C13H12Cl2O6Zn [#2] / r²SCAN+rVV10 / zinc 3d occupation number per atom: 10 / occupied Zn 3d band center relative to the valence band maximum: -4.89 eV / hydrogen 1s occupation number per atom: 0.6 / occupied H 1s band center relative to the valence band maximum: -6.08 eV / carbon 2p occupation number per atom: 2.6 / occupied C 2p band center relative to the valence band maximum: -5.79 eV